DFT results

compound; system; functional; remark; result
hcp Ru Σ13 (31-40)[0001] symmetric tilt grain boundary containing F; 1 solute atom per 0.83 nm²; r2SCAN; "not checked against measurements; the host has moments that may be an artifact"; free-surface segregation energy, ΔE_seg^FS, relative to substitutional solute in bulk Ru, for the lowest-energy site on either fracture surface (negative = segregation favored) -5.71 eV
Ta at the coincidence-site interface joining Ru(0001) to TiN(001); area per solute 1.01 nm², supercell with 16:11 surface cells, rotation angle 4.3°, in-plane strains in TiN of 3.1% and -0.2%; r2SCAN; "not checked against measurements; an idealized interface, with no sites tried inside the TiN"; free-surface segregation energy of a solute from a substitutional site in bulk Ru to the Ru fracture surface (negative if bound) -0.53 eV